DFT results

According to harmonic transition-state theory on RPBE//rev-vdW-DF2, the reaction Mo(C6H6)2* → Mo(cyclo[CCHCHCHCHCH])(C6H6)* + H* on Si-terminated tetragonal MoSi2(112) (remark: the barrier may be too low, as DFT didn't follow the whole path; no saddle, as the path falls straight to the products) has a log10 k_b (s⁻¹ per site, unit coverages) at 300 °C of -7.8 and a log10 γ at 300 °C, γ = reaction probability per gas-surface collision of -9.2.
According to harmonic transition-state theory on RPBE//rev-vdW-DF2, the reaction CH* → C* + H* on Si/Ti-terminated C54-TiSi2(131) (axes a < b < c) (remark: the surface itself rearranges) has a log10 k_b (s⁻¹ per site, unit coverages) at 300 °C of 6.8.